Simulation summary

Q: What does r²SCAN give for orthorhombic Ge11Si5O32 in Cmmm?
A: The smallest energy separation to the next band among states near the valence band maximum is 0.34 eV, the effective hole mass mh* along the direction of smallest mass is 1.37 m₀ and the vertical energy spacing from the valence band edge to the next band below is 0.39 eV.

Q: What does r²SCAN+rVV10 give for orthorhombic La3PaO7 in Cmcm?
A: The smallest energy separation to the next band among states near the valence band maximum is 0.00 eV, the effective hole mass mh* along the direction of smallest mass is 2.75 m₀, the hole effective mass in the heaviest direction is 5.90 m₀, the splitting between the spin-up and spin-down valence band maxima is 0.00 eV and the vertical energy spacing from the valence band edge to the next band below is 0.14 eV.

Task: estimate the r²SCAN+rVV10 result for tetragonal Na2SrTeI2 in P4/nmm.
Answer: smallest energy separation to the next band among states near the valence band maximum 0.00 eV, effective hole mass mh* along the direction of smallest mass 0.45 m₀, splitting between the spin-up and spin-down valence band maxima 0.00 eV and vertical energy spacing from the valence band edge to the next band below 0.00 eV

Q: What does r²SCAN+rVV10 give for orthorhombic NaBiTiO4 in Pca2_1?
A: The smallest energy separation to the next band among states near the valence band maximum is 0.00 eV, the effective hole mass mh* along the direction of smallest mass is 0.73 m₀, the splitting between the spin-up and spin-down valence band maxima is 0.00 eV and the vertical energy spacing from the valence band edge to the next band below is 0.00 eV.